Calculated properties

Compound; Symmetry; Case; Theory; E_vac − E_VBM [eV]
Rh2BiAsTe2; P21; (001) face; r2SCAN+rVV10; 4.67
Fe4SrO7; P-31c; (10-10) face; r²SCAN; 5.29